First-principles data

Within PBE, the (001) surface of FeSi-type RuSi (space group P213) (9.5 Å film) is found to have a mean distance to the nearest neighbour of 2.416 Å, a distance between the film's outermost nuclei of 7.821 Å and a shortest distance between two atoms of 2.391 Å. a Zn2SeS(11-20) slab (space group P3m1, no. 156) (9.7 Å thick) was studied in PBE0+D3(BJ)-ATM, where its calculated band gap equals 3.96 eV. B2NP (space group R3m, no. 160) was studied in r2SCAN, where its volume equals 8.8 Å³ per atom. S-site P in Cs2MnS2 (space group Ibam, no. 72) (12.5% P doping) was studied in PBEsol, where its lattice constant a equals 7.154 Å, its lattice constant b equals 13.84 Å, its lattice constant c equals 6.412 Å, its mean distance from the doped site to its 2 nearest neighbours equals 2.333 Å and its change in volume per atom equals 0.193 %.